Simulation summary

AlBr2I in P-1, No. 2 (under an applied pressure of 6 GPa) was studied in r2SCAN+D3(BJ), where its lowest optical-branch frequency at the BZ center (negative for an imaginary mode) equals 63.80 cm⁻¹.